| Crystal | System | Method | Remark | Transition level above valence band of Si0.75Ge0.25 (+1/0) [eV] | Transition level above valence band of Si0.75Ge0.25 (0/-1) [eV] |
|---|---|---|---|---|---|
| N on Si's site near the interface of pseudomorphic Si0.75Ge0.25 on Si(001) | 0.3 Å into the Si from interface 1 | hybrid DFT (HSE06) | one site in one model; this method missed its lab check | 0.13 | 0.61 |